Simulation summary

With r2SCAN-D4/SMD//B3LYP-D4, we obtain for the aqueous cleavage of the Si-Si bond of SiH(SiH3)(OH)-SiH3 (a cluster model of silicon) by water (helped by NH3) (3 further explicit waters, etchant at 1 mol/L, associative path) (remark: this method missed its lab check) a ΔG of the product complex vs. separated reactants (25 °C) of -73.6 kJ mol⁻¹.
With PBE0-D3(BJ)/SMD//B3LYP-D4, we obtain for the aqueous cleavage of the Si-Sb bond of SiF3-SbH2 (a cluster model of antimony-doped silicon) by water (3 further explicit waters, in pure water, associative path) (remark: this method missed its lab check) a ΔG of the product complex vs. separated reactants (25 °C) of -50.9 kJ mol⁻¹.
With PBE0-D3(BJ)/SMD//B3LYP-D4, we obtain for the aqueous cleavage of the Ti-N bond of Ti(OH)3-NHTi(OH)3 (a cluster model of the oxidised surface of a nitride of Ti) by oxalic acid (3 further explicit waters, etchant at 1 mol/L, a path on which the metal first binds the new group) (remark: this method missed its lab check; includes the metal's uptake of water; the metal may hold too few waters; forms with a further bridge, which can be much lower, were left out) a ΔG of the product complex vs. separated reactants (25 °C) of -144.6 kJ mol⁻¹.
With LC-ωPBE-D3(BJ)/SMD//B3LYP-D4, we obtain for aqueous-phase Si–Si bond scission by water (aided by NH₃) in the SiH(OH)₂-SiH₃ cluster model of Si (3 additional explicit water molecules, 1 M etchant, associative mechanism) (remark: this method missed its lab check) a ΔG of the product complex vs. separated reactants (25 °C) of -96.4 kJ mol⁻¹.